r2SCAN run on Al2Ni7Ca3 (space group R-3m, no. 166) finished: electronic DOS at the Fermi energy = 0.65 per eV per atom
r2SCAN run on Al3Ta (space group Pmmn, no. 59) finished: electronic DOS at the Fermi energy = 0.047 per eV per atom
r2SCAN run on Mg6NiAg5 (space group Immm) finished: electronic DOS at the Fermi energy = 0.33 per eV per atom
r2SCAN run on AlZnRh4Fe2 (space group P4/mmm, no. 123) finished: electronic DOS at the Fermi energy = 0.098 per eV per atom
r²SCAN+U run on Co4Pr2Ba2O11 (space group P2/m, no. 10) finished: electronic DOS at the Fermi energy = 0.11 per eV per atom
r2SCAN run on Nb4C2SbP (space group P-6m2) finished: electronic DOS at the Fermi energy = 0.46 per eV per atom
r2SCAN run on Pd3NiTiHf2As4 (space group Pm, no. 6) finished: electronic DOS at the Fermi energy = 0.11 per eV per atom
r2SCAN run on Fe2NbB2 (space group I4/mmm, no. 139) finished: electronic DOS at the Fermi energy = 0.39 per eV per atom
r2SCAN run on ZnIr2Sr (space group R-3m, no. 166) finished: electronic DOS at the Fermi energy = 0.73 per eV per atom
r2SCAN run on Sc4ZnGa (space group C2/m) finished: electronic DOS at the Fermi energy = 0.51 per eV per atom
r2SCAN run on Ga12FeHo4 (space group Im-3m, no. 229) finished: electronic DOS at the Fermi energy = 0.25 per eV per atom
r²SCAN+rVV10 run on TbTe (space group Fm-3m) finished: electronic DOS at the Fermi energy = 0.53 per eV per atom
r2SCAN run on InNi2Sc8 (space group C2/m, no. 12) finished: electronic DOS at the Fermi energy = 0.84 per eV per atom
r2SCAN run on AlInSr3Si2 (space group Imm2, no. 44) finished: electronic DOS at the Fermi energy = 0.27 per eV per atom
r2SCAN run on Pt3Sc2 (space group Fdd2, no. 43) finished: electronic DOS at the Fermi energy = 0.38 per eV per atom
r2SCAN run on Ti4VRu5 (space group P4/mmm) finished: electronic DOS at the Fermi energy = 0.34 per eV per atom
r2SCAN run on BiRh2Mg (space group I4/mmm, no. 139) finished: electronic DOS at the Fermi energy = 0.26 per eV per atom
r2SCAN run on Ag2Sr3Si4 (space group C2/m, no. 12) finished: electronic DOS at the Fermi energy = 0.41 per eV per atom
r2SCAN run on Ru6WV5 (space group P2/m, no. 10) finished: electronic DOS at the Fermi energy = 0.72 per eV per atom
r2SCAN run on AuPd4Ba7 (space group Cm, no. 8) finished: electronic DOS at the Fermi energy = 0.53 per eV per atom
r2SCAN run on Rh2MgY2 (space group C2/c, no. 15) finished: electronic DOS at the Fermi energy = 0.51 per eV per atom
r2SCAN run on half-Heusler PbAuDy finished: electronic DOS at the Fermi energy = 0.031 per eV per atom
r2SCAN run on PdNi3Zr3As4 (space group Pm, no. 6) finished: electronic DOS at the Fermi energy = 0.17 per eV per atom
r2SCAN run on RuYSb (space group Pnma, no. 62) finished: electronic DOS at the Fermi energy = 0.37 per eV per atom
r2SCAN run on AlCo3Y2Ge4 (space group P-4m2, no. 115) finished: electronic DOS at the Fermi energy = 0.46 per eV per atom
r2SCAN run on Ga2Au10Ca (space group Fmmm, no. 69) finished: electronic DOS at the Fermi energy = 0.27 per eV per atom
r2SCAN run on Zr2Rh3Ge (space group P63/mmc) finished: electronic DOS at the Fermi energy = 0.60 per eV per atom
r2SCAN run on Al3Ni2Ti3 (space group P-62m, no. 189) finished: electronic DOS at the Fermi energy = 0.73 per eV per atom
r2SCAN run on Ga2ScSr (space group P4/mmm, no. 123) finished: electronic DOS at the Fermi energy = 0.50 per eV per atom
r2SCAN run on Pt2RuCoLa8 (space group P2/m, no. 10) finished: electronic DOS at the Fermi energy = 0.78 per eV per atom
r2SCAN run on GaAuBa3 (space group Fmmm, no. 69) finished: electronic DOS at the Fermi energy = 0.84 per eV per atom
r2SCAN run on Hf2CoAs2 (space group P63/mmc) finished: electronic DOS at the Fermi energy = 0.26 per eV per atom